Calculated properties

formula & symmetry & system & theory & remark & result \\
\hline
LaCrAs2 & - & (11-20) film, about 8 Å thick (on the ordered crystal's own axes) & PBEsol+DMFT & - & largest lasting moment of a d shell in the paramagnet 3.648 μB; largest instantaneous moment of a d shell 3.844 μB \\
Al$_2$CoTa (110) & P4/mmm, #123 & 6.0 Å thick layer & PBEsol+DMFT & - & largest lasting moment of a d shell in the paramagnet 0.499 μB; largest instantaneous moment of a d shell 1.427 μB; mass enhancement of the quasiparticles 1.502 \\
HgMnF6 & R-3 & - & PBEsol+DMFT & - & largest lasting moment of a d shell in the paramagnet 2.960 μB; largest instantaneous moment of a d shell 3.108 μB \\
VMoSe$_4$ & P$\bar{3}$m1, #164 & Bi$_\text{V}$ defect, 1 of 6 replaced & PBEsol+DMFT & - & largest lasting moment of a d shell in the paramagnet 0.700 μB; largest instantaneous moment of a d shell 1.905 μB \\
Ir2CoNi & - & (100) film, about 7 Å thick & PBEsol+DMFT & - & largest lasting moment of a d shell in the paramagnet 1.224 μB; largest instantaneous moment of a d shell 1.762 μB; mass enhancement of the quasiparticles 1.904 \\
Co$_4$Mn$_2$SiGe & P4/mmm, #123 & - & PBEsol+DMFT & - & largest lasting moment of a d shell in the paramagnet 3.367 μB; largest instantaneous moment of a d shell 3.551 μB \\
Ni$_2$W$_3$N & P4$_1$32, #213 & neutral Vac$_\text{Ni}$ defect, supercell size: 24 atoms & PBEsol+DMFT & - & largest lasting moment of a d shell in the paramagnet 0.072 μB; largest instantaneous moment of a d shell 1.066 μB \\
Co2CuSi2 & P4/mbm & - & PBEsol+DMFT & - & largest lasting moment of a d shell in the paramagnet 0.054 μB; largest instantaneous moment of a d shell 1.302 μB \\
V$_2$Te$_9$ & C2/c, #15 & - & PBEsol+DMFT & - & largest lasting moment of a d shell in the paramagnet 0.293 μB; largest instantaneous moment of a d shell 1.904 μB \\
ThCr2Si2-type Fe2HoSi2 & - & - & PBEsol+DMFT & - & largest lasting moment of a d shell in the paramagnet 0.373 μB; largest instantaneous moment of a d shell 1.710 μB; mass enhancement of the quasiparticles 1.426 \\
ZnCoIrZr & F$\bar{4}$3m, #216 & - & PBEsol+DMFT & - & largest lasting moment of a d shell in the paramagnet 0.189 μB; largest instantaneous moment of a d shell 1.437 μB \\
RuV$_3$CN & C2, #5 & - & PBEsol+DMFT & - & largest lasting moment of a d shell in the paramagnet 0.193 μB; largest instantaneous moment of a d shell 1.808 μB; mass enhancement of the quasiparticles 1.272 \\
PdFeP & P4/nmm, #129 & As$_\text{P}$ defect, 1 of 8 replaced & PBEsol+DMFT & - & largest lasting moment of a d shell in the paramagnet 0.544 μB; largest instantaneous moment of a d shell 1.735 μB \\
Fe$_2$SrO$_6$ & P$\bar{3}$1m, #162 & - & PBEsol+DMFT & - & largest lasting moment of a d shell in the paramagnet 2.810 μB; largest instantaneous moment of a d shell 3.081 μB \\
CoNi2 & - & (001) film, about 10 Å thick, with Si for the outermost Ni & PBEsol+DMFT & - & largest lasting moment of a d shell in the paramagnet 1.058 μB; largest instantaneous moment of a d shell 1.677 μB; mass enhancement of the quasiparticles 2.659 \\
MnVZr$_2$Ge$_2$ & P$\bar{4}$m2, #115 & Fe$_\text{Mn}$ defect, 1 of 4 replaced & PBEsol+DMFT & doubtful: the result may owe much to the strain of another method's geometry & largest lasting moment of a d shell in the paramagnet 2.097 μB; largest instantaneous moment of a d shell 2.753 μB \\
GaPd$_2$Mn (100) & I4/mmm, #139 & 7.9 Å thick layer & PBEsol+DMFT & - & largest lasting moment of a d shell in the paramagnet 4.113 μB; largest instantaneous moment of a d shell 4.170 μB \\
NiPd (11$\bar{2}$0) & P3m1, #156 & 4.0 Å thick layer & PBEsol+DMFT & - & largest lasting moment of a d shell in the paramagnet 0.841 μB; largest instantaneous moment of a d shell 1.059 μB; mass enhancement of the quasiparticles 3.706 \\
CrW$_2$ (001) & I4/mmm, #139 & 13.7 Å thick layer & PBEsol+DMFT & - & largest lasting moment of a d shell in the paramagnet 0.129 μB; largest instantaneous moment of a d shell 1.843 μB; mass enhancement of the quasiparticles 1.058 \\
Rh3Cu3S8 & R-3m & neutral Rh-on-Cu antisite (4-fold site), 28-atom cell & PBEsol+DMFT & - & largest lasting moment of a d shell in the paramagnet 0.127 μB; largest instantaneous moment of a d shell 1.320 μB \\
HfTaSnSe6 & P3m1 & Nb substituting for Ta, 1 in 4 & PBEsol+DMFT & - & largest lasting moment of a d shell in the paramagnet 0.436 μB; largest instantaneous moment of a d shell 1.775 μB \\
Co$_4$HfAs$_2$ & P4$_2$/mnm, #136 & Ga$_\text{As}$ defect, 1 of 8 replaced & PBEsol+DMFT & - & largest lasting moment of a d shell in the paramagnet 0.412 μB; largest instantaneous moment of a d shell 1.478 μB \\
W$_3$Fe$_5$B$_8$ & C2, #5 & - & PBEsol+DMFT & - & largest lasting moment of a d shell in the paramagnet 1.165 μB; largest instantaneous moment of a d shell 1.993 μB; mass enhancement of the quasiparticles 2.700 \\
Al$_6$Ga$_2$Co (10$\bar{1}$0) & P$\bar{6}$2m, #189 & 5.9 Å thick layer & PBEsol+DMFT & - & largest lasting moment of a d shell in the paramagnet 0.103 μB; largest instantaneous moment of a d shell 1.306 μB; mass enhancement of the quasiparticles 1.074 \\
TiHf2NbO8 & Cmmm & neutral Li interstitial, 24-atom cell & PBEsol+DMFT & - & largest lasting moment of a d shell in the paramagnet 0.831 μB; largest instantaneous moment of a d shell 1.377 μB \\
CoNbZrSi$_2$ & I$\bar{4}$m2, #119 & - & PBEsol+DMFT & - & largest lasting moment of a d shell in the paramagnet 0.686 μB; largest instantaneous moment of a d shell 1.737 μB \\
CuRhSe$_4$ & P2/m, #10 & Zn$_\text{Cu}$ defect, 1 of 4 replaced & PBEsol+DMFT & - & largest lasting moment of a d shell in the paramagnet 0.009 μB; largest instantaneous moment of a d shell 1.195 μB \\
rutile NiF2 & P42/mnm & Cu substituting for Ni, 1 in 8 & PBEsol+DMFT & - & largest lasting moment of a d shell in the paramagnet 1.933 μB; largest instantaneous moment of a d shell 1.950 μB \\
BiAgCuO$_4$ & P$\bar{1}$, #2 & - & PBEsol+DMFT & - & largest lasting moment of a d shell in the paramagnet 0.573 μB; largest instantaneous moment of a d shell 0.843 μB \\
CoFe$_{12}$Ge$_3$ & Pm$\bar{3}$m, #221 & neutral Ge$_\text{Fe}$ defect (site 1 of 3), supercell size: 32 atoms & PBEsol+DMFT & - & largest lasting moment of a d shell in the paramagnet 2.278 μB; largest instantaneous moment of a d shell 2.567 μB \\
Fe$_2$S$_3$ & R$\bar{3}$c, #167 & - & PBEsol+DMFT & - & largest lasting moment of a d shell in the paramagnet 0.181 μB; largest instantaneous moment of a d shell 1.614 μB; mass enhancement of the quasiparticles 1.335 \\
tetragonal Ta$_5$Si$_3$ & - & Fe$_\text{Ta}$ defect (site 3 of 3), 10% Fe substitution & PBEsol+DMFT & - & largest lasting moment of a d shell in the paramagnet 1.828 μB; largest instantaneous moment of a d shell 2.346 μB \\